We ran r²SCAN+rVV10 on a Cl atom (bonded to Si, and to Hf of the surface; one of 2 alike) of intact adsorbed SiMe2Cl2 on am-HfO2 with a surface OH concentration of 6.7 per nm² (adsorbate coverage of 0.84 per nm²) (remark: one small patch, and a learned potential made the glass; at best metastable, as a reacted form is lower; a bond of the surface opens) and found that its bond length d(Cl-Si) is 2.39 Å, its distance from adsorbate Cl to the bonded surface Hf atom is 2.97 Å and its height z (z = 0 at the top heavy atom of the adsorbate-free surface) is -1.3 Å.
When a Si atom (bonded to 4 O at 1.60 to 1.73 Å; 2.3 Å from the defect's centre; 1.1 Å into the amorphous SiO2 from the Si/SiO2 interface at the channel's lower face) at interstitial H (charge +1; 1.5 Å into the amorphous SiO2 from the Si/SiO2 interface at the channel's lower face) in a stack of HfO2/SiO2 on Si(110) is calculated with PBEsol ΔSCF on HSE06 geometries (remark: atoms' shifts narrowly missed their lab check; one small model of the interface; the frozen core made Si's shifts 12% too large in test molecules), the Si 2p chemical shift relative to the same atom in the absence of the defect is 0.96 eV, the initial-state contribution to the Si 2p core-level shift relative to the same atom without the defect is 1.00 eV and the core-hole screening contribution to the Si 2p shift with respect to the same atom in the absence of the defect is -0.04 eV.
When the reaction Ir(EtCp)* + O* → Ir* + cyclo[C(CH2CH3)(O)CHCHCHCH]* on Ir(211) is calculated with harmonic transition-state theory on RPBE//rev-vdW-DF2 (remark: an adsorbate's ring lies on the surface, and has nearly left its metal; the saddle is only one stage's, and another may be higher; DFT didn't follow the whole path), the log₁₀(k_1/s⁻¹), forward step, per site with θ = 1 for each adsorbed reactant, T = 200 °C is -22.5, the log₁₀(k_1/s⁻¹), forward step, per site with θ = 1 for each adsorbed reactant, T = 300 °C is -16.5 and the log₁₀(k_1/s⁻¹), forward step, per site with θ = 1 for each adsorbed reactant, T = 400 °C is -12.3.
When RhCl3 on B/Rh(111) at an B precoverage of 23.8 atoms/nm² (surface cell area 1.01 nm²) is calculated with rev-vdW-DF2 (remark: this method missed its lab check on clean surfaces; the surface itself rearranges; the layer rearranges into a lower form than its reference; an adsorbed state may be short-lived; it may split as it lands; the layer has a lower arrangement that the search missed), the adsorption energy E_ads (negative = bound) is -5.68 eV.